Computed values

Crystal  Symmetry  System  Theory  Remark  Result
intermetallic LaNi2Ga (10-10) surface  P63/mmc, No. 194  10.8 Å film  hybrid DFT (HSE06)  doubtful: it includes the strain energy of another functional's geometry  specific surface energy 1.56 J/m²
cesium zinc arsenide CsZnAs  P63/mmc, No. 194  neutral Zn-on-As antisite defect, 24-atom cell  DFT (r2SCAN)  doubtful: the moment doesn't fit the electron count, so bands are partly filled on this k-mesh  M_tot per cell 1.11 μB; largest single-site spin moment (m_max) 0.095 μB
intermetallic La2NiGa6 (111) surface  Fm-3m, No. 225  10.2 Å film  DFT-PBEsol  -  density of electronic states g(E) within roughly 0.2 eV on either side of the Fermi level 0.590 states/eV per atom
Zr2TiS4Se2  Cm  sheet, 1 layer  optB88-vdW  -  reciprocal of the direction-averaged inverse hole effective mass 0.282 mₑ
titanium cobalt germanide Ti4Co7Ge6  Im-3m, No. 229  Sn-on-Ge substitution, 1 in 12  DFT-PBEsol  -  density of electronic states g(E) within roughly 0.4 eV on either side of the Fermi level 0.780 states/eV per atom
HfZrTaNbSn2  C2, No. 5  -  PET-OMat-S (machine-learned potential)  -  average volume per atom 21.3 Å3/atom
indium selenide InSe2  C2/m, No. 12  -  rVV10  -  lattice parameter a 7.482 Å; cell length b 4.004 Å; unit-cell parameter c 10.94 Å; density 5.553 g/cm3; average nearest-neighbor distance ⟨dNN⟩ 2.608 Å; mean nearest-neighbor distance dNN(Se) 2.557 Å
Ca4Pd3AuAl4Ge4  R3m  -  PET-MAD-S 1.6 (machine-learned potential)  -  elastic tensor component C44 28.84 GPa; highest Γ-point phonon frequency of the simulation cell 350.9 cm-1; ΔE_mix vs. R3m CaPdAlGe and R3m CaAuAlGe -2.998 meV/atom; Poisson's ratio (Voigt–Reuss–Hill average) 0.289; vL (polycrystal) 4.603 km/s; polycrystalline shear wave velocity 2.506 km/s
PbZnSeTe  P3m1  sheet, 3 layers  r²SCAN+D3(BJ)  doubtful  CBM depth below vacuum 4.49 eV
Ga4NP2As  Pm, No. 6  neutral Ga-on-P antisite defect (site 2 of 2), 32-atom cell, from the pure elements  PET-OMAD-S (machine-learned potential)  -  defect formation energy 2.20 eV
strontium platinum tungsten oxide SrPtWO6  P312, No. 149  -  HISS  -  calculated widest band gap in the vicinity of the Fermi level 4.278 eV; calculated highest occupied to lowest unoccupied eigenvalue gap 4.278 eV
SrCF  C2/m, No. 12  B-on-C substitution, 1 in 8  hybrid DFT (HSE06)  -  calculated widest band gap in the vicinity of the Fermi level 2.480 eV; calculated highest occupied to lowest unoccupied eigenvalue gap 2.480 eV; M_tot per cell 1 μB; largest single-site spin moment (m_max) 0.386 μB